Calculated properties

At the GLLB-SC level, Hf2 O8 Si1 Ti1 (space group P2/m, #10) (remark: doubtful) shows an effective mass of electrons of 1.74 m0.
According to PBEsol, ordered Mg0.5Hg0.5GeP2 (space group I-4, #82) (uniaxially strained by -1.2% along [001]) has an effective mass of electrons of 0.11 m0.
According to PBEsol, Pb2TiO3F2 (space group P4/nmm) has an effective mass of electrons of 0.84 m0.
According to WC, I1 In1 Se1 (space group P3m1, #156) (same cell size and shape as InSeBr) has an effective mass of electrons of 0.34 m0.